rev-vdW-DF2 predicts that SrAlGaSe4 (space group Ama2, orthorhombic) has an electron effective mass m* of 0.42 m_e.
LDA predicts that FrNa2TaO4 (space group I-42m, tetragonal) has an electron effective mass m* of 0.47 m_e.
r²SCAN predicts that K2Cd2SnTe4 (space group C2/m, monoclinic) (remark: doubtful) has an electron effective mass m* of 0.31 m_e.
r²SCAN+D4 gives KSrTlCl6 (space group P312) an electron effective mass m* of 0.92 m_e.
GGA-PBEsol gives InSbO3 (space group R3m, rhombohedral) an electron effective mass m* of 0.44 m_e.
GGA-PBEsol gives IrInS (space group Pmn21, orthorhombic) (remark: doubtful) an electron effective mass m* of 0.65 m_e.
LDA gives CdGaAsS (space group R3m, rhombohedral) an electron effective mass m* of 0.03 m_e.
r²SCAN gives Ba3As2P4N8O6 (space group P-1) an electron effective mass m* of 0.69 m_e.
GGA-PBEsol gives Ba2NiPdO6 (space group P3m1) an electron effective mass m* of 2.95 m_e.
SCAN+rVV10 predicts that Sr2BiSbO6 (space group R-3) has an electron effective mass m* of 0.47 m_e.
rev-vdW-DF2 gives Rb2NaInBr4 (space group P2/m, monoclinic) an electron effective mass m* of 0.59 m_e.
HSEsol predicts that Sr2MnCdO2Se2 (space group Cm, monoclinic) has an electron effective mass m* of 0.25 m_e.
HSE06 predicts that LaGaSe2 (space group Pmn21, orthorhombic) has an electron effective mass m* of 0.77 m_e.
HSE06 predicts that Hf2SnZrSe8 (space group P3m1, trigonal) has an electron effective mass m* of 0.47 m_e.
GGA-PBEsol gives ScAuS2 (space group R3m, rhombohedral) an electron effective mass m* of 0.42 m_e.
vdW-DF3-opt2 predicts that Ge2As2O (space group Cmc21, orthorhombic) has an electron effective mass m* of 0.26 m_e.